Crystal, System, Method, Sb–Se distance to the 4 nearest Se neighbors [angstrom], Sb–Se bond-stretching force constant (4 nearest Se neighbours) [eV/Å²]
zincblende zinc(II) selenide, "Zn-site Sb, in the q = +1 charge state", DFT (r2SCAN), 2.75, 4.1